First-principles data

* trigonal In2Ga3AlN6 (P3m1, #156), neutral N vacancy defect (site 1 of 6), 48-atom simulation cell: optB88-vdW calculated widest gap in the density of states around EF 0.742 eV, calculated highest occupied to lowest unoccupied eigenvalue gap 0.000 eV
* Li3Sb (Fm-3m), Pb substituting for Li (next to 8 Li), 4.17% Pb: optB86b-vdW calculated widest gap in the density of states around EF 0.692 eV, calculated highest occupied to lowest unoccupied eigenvalue gap 0.000 eV [observed: undoped Li3Sb (β, Fm-3m): band gap = 1.25 eV]
* CaSeO4 (I41/a), Cd substituting for Ca, 1 in 4: PBE+D3 calculated widest gap in the density of states around EF 2.273 eV, calculated highest occupied to lowest unoccupied eigenvalue gap 2.273 eV
* monoclinic K2SnAs2 (C2/c, #15), Sb at the Sn position, substituted fraction x = 1/6: r2SCAN calculated widest gap in the density of states around EF 0.562 eV, calculated highest occupied to lowest unoccupied eigenvalue gap 0.308 eV